Computed values

DFT (LDA) run on Fe₂IrZn (space group P4/mmm) finished: total magnetic moment per atom = 1.5 μB per atom